{"compound": "isolated slab with 6 metal-atom layers built from bulk antipolar Pbca HfO2 in the (100) orientation", "system": "indexed on a 10.0 × 5.2 × 5.0 Å cell, with 1 × (O replaced by NH) on each face per 26 Å² cell", "method": "one-shot HSE06 on r2SCAN+rVV10 orbitals and geometries", "remark": "this method missed its lab check; sensitive to the arrangement of H; the k-mesh can miss a band edge", "IP (bulk VBM, average of both sides) [eV]": 7.88}
{"compound": "slab model of the orthorhombic Pca21 ZrO2 (001) surface (free-standing, 6 cation layers)", "system": "polar axis c, with 1 × (OH⁻ added on the positive face and H⁺ added on the negative face) per 27 Å² cell", "method": "HSE06 on r2SCAN+rVV10 geometries", "remark": "this method missed its lab check; sensitive to the arrangement of H; the k-mesh can miss a band edge", "ionization energy from the bulk VBM at the positive polar surface [eV]": 7.51, "ionisation energy I from bulk Ev at the surface with negative bound charge [eV]": 7.49}